Computed values

crystal & case & theory & result \\
\hline
Si(100)-(2×1) surface with every surface dimer terminated by one Cl per atom & etch step Cl2(g) → Cl (held as an anion, near the surface but with no covalent bond to it) + Cl (on the site's own Si and its neighbour Si), with the surface's Si-Si (the named bond) parted (the first reaction of Cl2 near the Si-Si dimer bond of (*Si)2(*SiCl)SiCl), 1.18 nm² surface cell & r²SCAN+rVV10 & zero-point energy contribution to the activation energy from the adsorbed state -0.01 eV; zero-point energy correction to the transition-state energy, relative to the separated reactants 0.00 eV; zero-point correction to the adsorption energy before reaction 0.01 eV; ΔZPE of reaction (separated reactants → product) 0.03 eV \\
Si(001)-(2×1) with its surface layer replaced by Ge, otherwise H-covered & reaction PHC(CH3)3* → PH2* + CH2C(CH3)2(g) (β-hydride elimination; the group's β H atom goes to the P atom that bore the alkyl) at the two atoms of one dimer (Ge-PHC(CH3)3 and Ge-H), 2.36 nm² surface cell & r²SCAN+rVV10 & zero-point energy difference between transition state and initial state -0.17 eV; ΔZPE of reaction (to separated products) -0.19 eV \\